1. post-reaction complex of the ligand exchange PtF6 + SiCl4 → PtClF5 + SiCl3F in the gas phase, S = 1: ωB97X-D3(BJ) d(Pt–F) for the bond broken by the reaction 4.04 angstrom, Mayer bond order of the reaction's scissile Pt–F bond 0.00, d(Si–Cl) for the bond broken by the reaction 3.67 angstrom, Mayer bond order of the reaction's scissile Si–Cl bond 0.00, Pt–Cl separation for the bond created by the reaction 2.33 angstrom, MBO(Pt–Cl) for the bond formed during the reaction 0.57
2. the reactant complex of the gas-phase ligand exchange PtHF5 + BH3 → PtH2F4 + BH2F, triplet: ωB97X-D3(BJ) d(Pt–F) for the bond broken by the reaction 2.35 angstrom, Mayer bond order of the reaction's scissile Pt–F bond 0.08, d(B–H) for the bond broken by the reaction 1.28 angstrom, Mayer bond order of the reaction's scissile B–H bond 0.67, Pt–H separation for the bond created by the reaction 3.34 angstrom, MBO(Pt–H) for the bond formed during the reaction 0.00
3. TS of the protolysis PtF5I(g) + HI(g) → PtF4I2(g) + HF(g), triplet-state reaction, step 2 out of 2: ωB97X-D3(BJ) d(Pt–F) for the bond broken by the reaction 3.26 angstrom, Mayer bond order of the reaction's scissile Pt–F bond 0.04, d(H–I) for the bond broken by the reaction 3.19 angstrom, Mayer bond order of the reaction's scissile H–I bond 0.00, Pt–I separation for the bond created by the reaction 2.87 angstrom, MBO(Pt–I) for the bond formed during the reaction 0.16